Computed values

| Compound | System | Functional | Remark | Result |
|---|---|---|---|---|
| CH3CH2CH2CH3_ads on tungsten (110) | - | RPBE//rev-vdW-DF2 | the same calculation in rev-vdW-DF2 missed its lab check | surface binding energy of the adsorbate, Eb (negative if bound) 0.35 eV; formation energy ΔEf with respect to gaseous CH4 and H2 2.74 eV |
| atomic Cl adsorbed on GaN(0001), with three F for every four top Ga atoms | surface coverage 0.95 /nm² | r2SCAN+rVV10 | not checked against measurements; a self-trapped state could be lower; the gap nearly closes, so it's sensitive to the cell and method; the slab has an unscreened polarization field; a bond of the surface opens | adsorption energy, negative when adsorption is favourable -1.86 eV; adsorption energy referenced to half a gas-phase Cl2 molecule -0.55 eV |
| SiH3Cl_ads on molybdenum (111) | - | rev-vdW-DF2 | this method missed its lab check; some starts fell apart, so it may be short-lived | surface binding energy of the adsorbate, Eb (negative if bound) -1.93 eV; formation energy w.r.t. SiH4(g) + HCl(g) + H2(g) -2.68 eV |
| SiBr4* on tetragonal MoSi2(110) (Mo/Si termination) | - | RPBE//rev-vdW-DF2 | the same calculation in rev-vdW-DF2 missed its lab check | surface binding energy of the adsorbate, Eb (negative if bound) -0.96 eV; formation energy w.r.t. HBr(g) + SiH4(g) + H2(g) -3.59 eV |
| BH2OC(CH3)(CHC(CH3)(O)) adsorbed on Ni(111) | - | rev-vdW-DF2 | this method missed its lab check | surface binding energy of the adsorbate, Eb (negative if bound) -1.45 eV; ΔE_form (ref. BH3(g), H2O(g), CH4(g), H2(g)) 2.11 eV |
| NEt3 adsorbed on bare Ru(0001) | coverage 0.99 per nm², intact | rev-vdW-DF2 | the same calculation in r2SCAN+rVV10 missed its lab check | adsorption energy, negative when adsorption is favourable -1.23 eV |
| MeNH2 adsorbed on hydroxylated anatase TiO2(001), with 4.7 terminal OH per nm² | adsorbed without dissociation, 0.78/nm² | rev-vdW-DF2//r2SCAN+rVV10 | not checked against measurements; the real surface's reconstruction is left out; at best metastable, as a reacted form is lower in r2SCAN+rVV10 | adsorption energy, negative when adsorption is favourable -0.95 eV |
| Ti(OiPr)4 adsorbed on bare AlN(10-10) | adsorbed without dissociation, 0.59/nm² | HSE06-D3//r2SCAN+rVV10 | not checked against measurements | adsorption energy, negative when adsorption is favourable -5.93 eV |
| TaCl5 adsorbed on bare amorphous InGaZnO4 | coverage 0.86 per nm², intact | rev-vdW-DF2//r2SCAN+rVV10 | not checked against measurements; partly dissociated, with a bond stretched by over 18%; one small patch, and a learned potential made the glass; a bond of the surface opens | adsorption energy, negative when adsorption is favourable -3.12 eV |
| AlH(CH3)Br adsorbed on Al/Sc-terminated Al3Sc(111) | - | RPBE//rev-vdW-DF2 | the same calculation in rev-vdW-DF2 missed its lab check; some starts fell apart, so it may be short-lived | surface binding energy of the adsorbate, Eb (negative if bound) -1.04 eV; reaction energy to form it from solid aluminum and gaseous HBr, CH4 and H2 -1.04 eV |
| HNEt2 adsorbed on bare NiSi(010), in the setting Pnma, whose b is the shortest axis | coverage 0.89 per nm², intact | vdW-DF2 | not checked against measurements; the thin slab distorts; the surface is metastable, as it has a lower form | adsorption energy, negative when adsorption is favourable -1.02 eV |
| aniline adsorbed on α-cristobalite SiO2(101) with 4.9 Si-CH3 per nm² | adsorbed without dissociation, 0.61/nm² | RPA@PBEsol//r2SCAN+rVV10 | not checked against measurements | adsorption energy, negative when adsorption is favourable -0.38 eV |
| GeCl4 on a β-Si3N4(0001) substrate with NH2 and NH areal densities of 6.0 and 6.0 nm⁻², respectively | adsorbed without dissociation, 0.67/nm² | RPBE-D3//r2SCAN+rVV10 | not checked against measurements; a bond of the surface opens | adsorption energy, negative when adsorption is favourable -0.44 eV |
| H2 adsorbed on hydroxylated monoclinic HfO2(-111), with 2.3 terminal OH, 2.3 bridging OH and 2.3 H2O per nm² | adsorbed without dissociation, 0.76/nm² | rev-vdW-DF2//r2SCAN+rVV10 | not checked against measurements | adsorption energy, negative when adsorption is favourable -0.10 eV |
| HfCl4 on clean Ti(0001) | adsorbed without dissociation, 0.84/nm² | rev-vdW-DF2 | the same calculation in r2SCAN+rVV10 missed its lab check; the program warned about an electronic state; may include a change of the slab's magnetic state; at best metastable, as a reacted form is lower in r2SCAN+rVV10 | adsorption energy, negative when adsorption is favourable -4.41 eV |
| SiCl2 adsorbed on H-terminated Si(100)-(2×1) with one H per dimer atom | adsorbed without dissociation, 0.85/nm² | ωB97M-V//r2SCAN+rVV10 | not checked against measurements; at best metastable, as a reacted form is lower in r2SCAN+rVV10 | adsorption energy, negative when adsorption is favourable -0.54 eV |
| H2 adsorbed on Cl-terminated Ge(100)-(2×1) with one Cl per dimer atom | adsorbed without dissociation, 0.78/nm² | ωB97M-V//r2SCAN+rVV10 | not checked against measurements | adsorption energy, negative when adsorption is favourable -0.05 eV |
| Me2AlCl on bare Cu(100) | adsorbed without dissociation, 0.99/nm² | r2SCAN+rVV10 | this method missed its lab check; counts from the monomer, though the vapour can be largely dimers | adsorption energy, negative when adsorption is favourable -1.54 eV |
| CO on clean NiAl(110) | adsorbed without dissociation, 1.08/nm² | r2SCAN+rVV10 | this method missed its lab check | adsorption energy, negative when adsorption is favourable -1.44 eV |
| BMe3 adsorbed on TiN(111), with a full layer of NH in the places of the next N | adsorbed without dissociation, 1.08/nm² | rev-vdW-DF2 | not checked against measurements; an idealized termination | adsorption energy, negative when adsorption is favourable -0.38 eV |
| MgCp2 adsorbed on bare rutile SnO2(110) | adsorbed without dissociation, 0.78/nm² | rev-vdW-DF2//r2SCAN+rVV10 | not checked against measurements; partly dissociated, with a bond stretched by over 18%; depends on the slab's thickness | adsorption energy, negative when adsorption is favourable -2.96 eV |
| Rh(acac)(cod) adsorbed on Rh(111) precovered with 1.3 acac per nm² | 1.57 nm² cell, acac: acetylacetonate, cod: 1,5-cyclooctadiene | rev-vdW-DF2 | this method missed its lab check on clean surfaces | surface binding energy of the adsorbate, Eb (negative if bound) -2.37 eV; change in adsorption energy relative to the clean surface (positive = weaker binding) 0.32 eV |
| CH3N(CH3)CH2CH2NCH2 adsorbed on Si-terminated CoSi2(111) | - | RPBE//rev-vdW-DF2 | the same calculation in rev-vdW-DF2 missed its lab check | surface binding energy of the adsorbate, Eb (negative if bound) -0.36 eV; formation energy w.r.t. CH4(g) + NH3(g) + H2(g) 6.84 eV |
| F atom adsorbed on bare InAs(110) | surface coverage 0.64 /nm² | rev-vdW-DF2//r2SCAN+rVV10 | the same calculation in r2SCAN+rVV10 missed its lab check; a self-trapped state could be lower; the gap nearly closes, so it's sensitive to the cell and method | adsorption energy, negative when adsorption is favourable -3.72 eV; adsorption energy referenced to half a gas-phase F2 molecule -2.54 eV |
| atomic O adsorbed on Si0.5Ge0.5(100), with OH on each dimer's Si and H on its Ge, on alternate sides of the row | coverage 0.82 per nm² | ωB97M-V//r2SCAN+rVV10 | not checked against measurements; one random arrangement of the alloy; a bond of the surface opens | adsorption energy, negative when adsorption is favourable -6.81 eV; adsorption energy referenced to half a gas-phase O2 molecule -4.13 eV |
| SiHF3_ads on iridium (211) | - | optB88-vdW//rev-vdW-DF2 | the same calculation in rev-vdW-DF2 missed its lab check | surface binding energy of the adsorbate, Eb (negative if bound) -0.34 eV; formation energy w.r.t. HF(g) + SiH4(g) + H2(g) -4.41 eV |
| BEt3 adsorbed on hydroxylated α-Al2O3(0001), with 15.3 bridging OH per nm² | adsorbed without dissociation, 0.73/nm² | ωB97M-V//r2SCAN+rVV10 | not checked against measurements | adsorption energy, negative when adsorption is favourable -0.81 eV |
| chd adsorbed on Ru/Si-terminated CsCl-type RuSi(110) | chd: 1,3-cyclohexadiene | RPBE//rev-vdW-DF2 | the same calculation in rev-vdW-DF2 missed its lab check | surface binding energy of the adsorbate, Eb (negative if bound) -0.05 eV; formation energy ΔEf with respect to gaseous CH4 and H2 7.21 eV |
| SiHBr3 on the silicon-terminated (021) surface of C49-phase TiSi2 (lattice parameters a < c < b) | - | RPBE//rev-vdW-DF2 | the same calculation in rev-vdW-DF2 missed its lab check | surface binding energy of the adsorbate, Eb (negative if bound) 0.23 eV; formation energy w.r.t. HBr(g) + SiH4(g) + H2(g) -1.83 eV |
| acetylacetone (enol) adsorbed on fluorinated bixbyite Y2O3(111), with 3.1 bridging F per nm² | adsorbed without dissociation, 0.52/nm² | r2SCAN+rVV10 | not checked against measurements; at best metastable, as a reacted form is lower in r2SCAN+rVV10 | adsorption energy, negative when adsorption is favourable -1.63 eV |
| F* on clean Pt(111) | surface coverage 0.94 /nm² | rev-vdW-DF2 | the same calculation in r2SCAN+rVV10 missed its lab check | adsorption energy, negative when adsorption is favourable -3.10 eV; adsorption energy referenced to half a gas-phase F2 molecule -1.92 eV |
| H2S on clean Ag(111) | adsorbed without dissociation, 0.87/nm² | vdW-DF2 | the same calculation in r2SCAN+rVV10 missed its lab check | adsorption energy, negative when adsorption is favourable -0.24 eV |